Simulation summary

crystal, symmetry, theory, remark, relative area of the most exposed facet family in the Wulff construction [%]
Sc4TaN5, Immm, r2SCAN, 100% if the elements aren't told apart, 66
Fe3Co, P4/mmm, r2SCAN, 38% if the elements aren't told apart, 25
Y5Sb4S, C2/m, r2SCAN, 100% if the elements aren't told apart, 68
Ta2Nb5, I4/mmm, r²SCAN+rVV10, 54% if the elements aren't told apart, 36.3
YZr5N6, C2/m, r2SCAN, 100% if the elements aren't told apart, 67
HfZr2N, C2221, r2SCAN, 58% if the elements aren't told apart, 38.1
LiNi3Ga, Pnma, r2SCAN, 30% if the elements aren't told apart, 19
FeCo6, R-3m, r2SCAN, 63% if the elements aren't told apart, 31.4